Ti3VWN5 in R3m was studied in HSE, where its near-Fermi-level density of states (DOS, window half-width ≈ 0.2 eV) equals 0.350 states/eV per atom.
Within OFR2, NbW2S3Te2Se in Cm is found to have a near-Fermi-level density of states (DOS, window half-width ≈ 0.2 eV) of 0.367 states/eV per atom.
MnCo3Pt2Ni2 in P-4m2 was studied in r²SCAN, where its near-Fermi-level density of states (DOS, window half-width ≈ 0.2 eV) equals 0.574 states/eV per atom, its near-EF spin polarization equals -51.36 % and its largest local magnetic moment (spin contribution) equals 3.772 μ_B.
Within GGA-PBEsol, UIr2Ge2 in I4/mmm (+2% biaxial strain in the (001) plane) (remark: not the ground state) is found to have a near-Fermi-level density of states (DOS, window half-width ≈ 0.2 eV) of 1.890 states/eV per atom, a near-EF spin polarization of 72.65 %, a largest local magnetic moment (spin contribution) of 2.031 μ_B, an E(ε) − E(0) of 12.59 meV per atom and an average of the two in-plane principal stresses (tension taken as positive) of 5.666 GPa.
InAl4N2P3 in I-4m2 (same cell size and shape as GaAl4N2P3) was studied in r²SCAN, where its near-Fermi-level density of states (DOS, window half-width ≈ 0.2 eV) equals 0.067 states/eV per atom.
Zr5N4 in R-3m was studied in WC, where its near-Fermi-level density of states (DOS, window half-width ≈ 0.2 eV) equals 0.501 states/eV per atom.
Within GGA-PBEsol, FeCo4In5 in P4/mmm is found to have a near-Fermi-level density of states (DOS, window half-width ≈ 0.2 eV) of 0.835 states/eV per atom, a near-EF spin polarization of -12.29 % and a largest local magnetic moment (spin contribution) of 2.233 μ_B.
Within HSE, Co4PtAl3 in P4mm is found to have a near-Fermi-level density of states (DOS, window half-width ≈ 0.2 eV) of 0.223 states/eV per atom, a near-EF spin polarization of 1.93 % and a largest local magnetic moment (spin contribution) of 2.183 μ_B.